DFT results

In the lab, UB4 (P4/mbm) shows a formation enthalpy of -0.50909 eV/atom (298 K). Within AM05, uranium tetraboride (UB4) (P4/mbm) is found to have a heat of formation of -0.50 eV per atom.
Pb2VO2(SeO3)2Cl (P21) was studied in HSEsol, where its heat of formation equals -1.39 eV per atom.
As measured, Ta2C (P-3m1) has a formation enthalpy of -48.5 kcal/mol (298 K). Within LDA, anti-CdI2-type ditantalum carbide is found to have a heat of formation of -0.65 eV per atom.
IrSn2 (Fm-3m) was studied in SCAN, where its heat of formation equals -0.35 eV per atom.
Within r2SCANh, sulvanite Cu3NbSe4 (P-43m) is found to have a heat of formation of -0.66 eV per atom.
Within HSE06, bismuth oxide iodate (BiO(IO3)) (Pca21) is found to have a heat of formation of -0.63 eV per atom.
Within HSE06, TiCoSn (F-43m) is found to have a heat of formation of -0.24 eV per atom.
Within optB86b-vdW, NbPt3 (P21/m) is found to have a heat of formation of -0.69 eV per atom.